Zn₇Se₆Te in Imm2, neutral Se vacancy (site 2 of 3), pure-element reservoirs, 28-atom supercell; MACE-MPA-0 (machine-learned potential); E_form: 3.57 eV
FePt2Ni in P4/mmm, neutral Fe-on-Pt antisite, 32-atom cell, from the pure elements; PET-OMat-S (machine-learned potential); E_form: 0.24 eV